Ru2Al3 (I4/mmm), free-standing 0.75 nm diameter [100] nanowire, 10 atoms per repeat, as Al6Ru4 by r²SCAN => N_broken/N_bulk for bonds no longer than 3.18 Å in the ideal cut 34 %, ratio of undercoordinated to total atoms N_uc/N_tot for the ideal bulk truncation 90 %